Within DFT-PBEsol, O substituting for N (site 2 of 2) in β-Si3N4 (P63/m) (3.12% O) (remark: doubtful) is found to have a net spin magnetisation per cell of 0.035 Bohr magnetons and a maximum atom-resolved spin moment of 0.001 Bohr magnetons.

Within revPBE, Sb substituting for Mg in perovskite potassium magnesium fluoride (Pm-3m) (site fraction 1/7) is found to have a net spin magnetisation per cell of 1 Bohr magnetons and a maximum atom-resolved spin moment of 0.604 Bohr magnetons.

A neutral vacancy on the Na sublattice (site 1 of 4) in Na6Cl5I (Cmmm) (24 atoms per supercell) was studied in DFT-PBEsol, where its net spin magnetisation per cell equals 1 Bohr magnetons and its maximum atom-resolved spin moment equals 0.164 Bohr magnetons.

Within DFT-PBEsol, a neutral vacancy on the Al sublattice (3-fold site) in Al3La3N2O6 (Cm) (28 atoms per supercell) is found to have a net spin magnetisation per cell of 0.999 Bohr magnetons and a maximum atom-resolved spin moment of 0.262 Bohr magnetons.

A neutral P self-interstitial in wurtzite boron phosphide (36 atoms per supercell) was studied in DFT-PBEsol (remark: doubtful), where its net spin magnetisation per cell equals 0.000 Bohr magnetons and its maximum atom-resolved spin moment equals 0.000 Bohr magnetons.

Fe substituting for W (site 1 of 4) in W4SeTe7 (Pm) (site fraction 1/8) was studied in DFT-r2SCAN, where its net spin magnetisation per cell equals 2.016 Bohr magnetons and its maximum atom-resolved spin moment equals 2.694 Bohr magnetons.

Cd substituting for Al (site 3 of 3) in Al3LuN4 (P3m1) (16.7% Cd doping) was studied in DFT-PBEsol (remark: doubtful: the moment doesn't fit the electron count, so bands are partly filled on this k-mesh), where its net spin magnetisation per cell equals 0.802 Bohr magnetons and its maximum atom-resolved spin moment equals 0.471 Bohr magnetons.

Within MS2, Bi substituting for Ge in Ge2SiN4 (I-42d) (site fraction 1/8) is found to have a net spin magnetisation per cell of 1 Bohr magnetons and a maximum atom-resolved spin moment of 0.165 Bohr magnetons.

Within r2SCAN+rVV10, Te substituting for Cl in scandium chloride (R-3) (doped at 1 in 24, biaxially strained by +1.5% in the (0001) plane) is found to have a net spin magnetisation per cell of 1 Bohr magnetons and a maximum atom-resolved spin moment of 0.480 Bohr magnetons.

Y substituting for Hf (site 1 of 2) in ZrHf3O8 (Amm2) (site fraction 1/6) was studied in DFT-PBEsol, where its net spin magnetisation per cell equals 1 Bohr magnetons and its maximum atom-resolved spin moment equals 0.340 Bohr magnetons.

A neutral Te-on-In antisite in AgInTe2 (I-42d) (32-atom cell) was studied in r2SCAN+D4 (remark: doubtful), where its net spin magnetisation per cell equals 0.252 Bohr magnetons and its maximum atom-resolved spin moment equals 0.083 Bohr magnetons.

Within DFT-PBEsol, As substituting for S (site 1 of 2) in InPS4 (C2) (doped with 25% arsenic and biaxially strained by +0.75% in the (100) plane) is found to have a net spin magnetisation per cell of 0.942 Bohr magnetons and a maximum atom-resolved spin moment of 0.254 Bohr magnetons.

Within r2SCAN+rVV10, a neutral vacancy on the In sublattice (site 5 of 6) in In6PAs3Sb2 (P3m1) (36 atoms per supercell) (remark: doubtful: the moment doesn't fit the electron count, so bands are partly filled on this k-mesh) is found to have a net spin magnetisation per cell of 0.778 Bohr magnetons and a maximum atom-resolved spin moment of 0.118 Bohr magnetons.

Within DFT-r2SCAN, Hg substituting for Al in alpha-copper(I) tetrachloroaluminate (site fraction 1/4) is found to have a net spin magnetisation per cell of 1 Bohr magnetons and a maximum atom-resolved spin moment of 0.193 Bohr magnetons.

Within r2SCAN+rVV10, a neutral Hf interstitial in HfO2 (P-3m1) (27-atom cell) (remark: doubtful: the moment doesn't fit the electron count, so bands are partly filled on this k-mesh) is found to have a net spin magnetisation per cell of 1.77 Bohr magnetons and a maximum atom-resolved spin moment of 0.171 Bohr magnetons.

Within DFT-r2SCAN, P substituting for S in SnS2 (I41/amd) (1 in 16) is found to have a net spin magnetisation per cell of 0.997 Bohr magnetons and a maximum atom-resolved spin moment of 0.318 Bohr magnetons.

Within DFT-PBEsol, B substituting for Ge in beta-germanium nitride (site fraction 1/12) (remark: doubtful) is found to have a net spin magnetisation per cell of 0.307 Bohr magnetons and a maximum atom-resolved spin moment of 0.093 Bohr magnetons.

A neutral P vacancy (next to 1 Al and 3 Ga) in GaAlP2 (Pmn21) (under +1.5% of biaxial strain in the (001) plane, 32-atom cell) was studied in revPBE (remark: doubtful: the moment doesn't fit the electron count, so bands are partly filled on this k-mesh), where its net spin magnetisation per cell equals 0.685 Bohr magnetons and its maximum atom-resolved spin moment equals 0.075 Bohr magnetons.

Within PBE+D3, a neutral vacancy on the Cd sublattice in Sn2CdMgO6 (R3) (40 atoms per supercell) is found to have a net spin magnetisation per cell of 1.999 Bohr magnetons and a maximum atom-resolved spin moment of 0.309 Bohr magnetons.

A neutral vacancy on the Sc sublattice (site 1 of 2) in In2Sc3N5 (R-3m) (30 atoms per supercell) was studied in DFT-PBE (remark: doubtful: the moment doesn't fit the electron count, so bands are partly filled on this k-mesh), where its net spin magnetisation per cell equals 1.275 Bohr magnetons and its maximum atom-resolved spin moment equals 0.199 Bohr magnetons.

Within DFT-PBE, Tl substituting for Hg (site 3 of 3) in Zn5Hg3S8 (P3m1) (site fraction 1/9) (remark: doubtful: the moment doesn't fit the electron count, so bands are partly filled on this k-mesh) is found to have a net spin magnetisation per cell of 0.879 Bohr magnetons and a maximum atom-resolved spin moment of 0.170 Bohr magnetons.

Within PBE+D3, P substituting for Se in B1 magnesium selenide (site fraction 1/27) is found to have a net spin magnetisation per cell of 0.935 Bohr magnetons and a maximum atom-resolved spin moment of 0.354 Bohr magnetons.

Within DFT-PBE, a neutral vacancy on the Sr sublattice (9-fold site) in STO (P63/mmc) (30 atoms per supercell) (remark: doubtful: the moment doesn't fit the electron count, so bands are partly filled on this k-mesh) is found to have a net spin magnetisation per cell of 1.863 Bohr magnetons and a maximum atom-resolved spin moment of 0.254 Bohr magnetons.

Within DFT-PBE, Cd substituting for In in InAl3N4 (P-43m) (site fraction 1/4) is found to have a net spin magnetisation per cell of 0.999 Bohr magnetons and a maximum atom-resolved spin moment of 0.112 Bohr magnetons.